At the PET-OMAD-S (machine-learned potential) level, AlAu₇ (I4/mmm, No. 139) shows a minimum optical phonon frequency ω_min at the Γ point (imaginary modes negative) of 47.95 1/cm.
At the PET-OMat-S (machine-learned potential) level, V₂Ta₅ (R3̄m, No. 166) shows a minimum optical phonon frequency ω_min at the Γ point (imaginary modes negative) of 80.52 1/cm.
At the PET-OMat-S (machine-learned potential) level, CuCd₇ (Fmmm, No. 69) shows a minimum optical phonon frequency ω_min at the Γ point (imaginary modes negative) of 22.87 1/cm.
At the MACE-MPA-0 (machine-learned potential) level, AgPdK₅O₂ (P4/mmm, No. 123) shows a minimum optical phonon frequency ω_min at the Γ point (imaginary modes negative) of 42.84 1/cm.
At the DFT (r2SCAN) level, rutile magnesium fluoride (+3% biaxial strain in the (110) plane) shows a minimum optical phonon frequency ω_min at the Γ point (imaginary modes negative) of 100.3 1/cm, an orientationally averaged electronic relative permittivity εr,∞ of 1.944 and a n_avg (long-wavelength limit, mean over directions) of 1.394. When unstrained MgF2 (P42/mnm) is measured, the refractive index is 1.35 (infrared). When unstrained MgF2 (rutile, P42/mnm) is measured, the electronic permittivity is 1.9.
At the DFT-PBEsol level, BiSnAu₆ (Pmm2, No. 25) shows a minimum optical phonon frequency ω_min at the Γ point (imaginary modes negative) of 23.11 1/cm.
At the DFT-PBEsol level, Zr₂N₂O (I4/mmm, No. 139) (+2% biaxial strain in the (100) plane) shows a minimum optical phonon frequency ω_min at the Γ point (imaginary modes negative) of 161.1 1/cm, an orientationally averaged electronic relative permittivity εr,∞ of 5.921 and a n_avg (long-wavelength limit, mean over directions) of 2.433.
According to PET-OMat-S (machine-learned potential), Ag₃Au₂Pd₄ (C2/m, No. 12) has a minimum optical phonon frequency ω_min at the Γ point (imaginary modes negative) of 58.10 1/cm.
At the GFN1-xTB (tight binding) level, In₃BP₄ (R3m, No. 160) shows a minimum optical phonon frequency ω_min at the Γ point (imaginary modes negative) of 31.67 1/cm.
According to DFT-PBEsol, YAgF₄ (P4/mmm, No. 123) has a minimum optical phonon frequency ω_min at the Γ point (imaginary modes negative) of 79.85 1/cm, a strong-absorption onset (α = 10 μm⁻¹) of 5.647 eV, a reflectance R at λ = 589 nm of 6.367 %, a RI at 589 nm of 1.675, an optical extinction coefficient at a wavelength of 589 nm of 0.000 and a RI at 193 nm of 1.881.
According to SevenNet-l3i5 (machine-learned potential), PtPdV₆ (Pm3̄, No. 200) has a minimum optical phonon frequency ω_min at the Γ point (imaginary modes negative) of 96.01 1/cm.
According to MACE-MPA-0 (machine-learned potential), TiBaAs₂O₈ (P3̄, No. 147) has a minimum optical phonon frequency ω_min at the Γ point (imaginary modes negative) of 47.55 1/cm.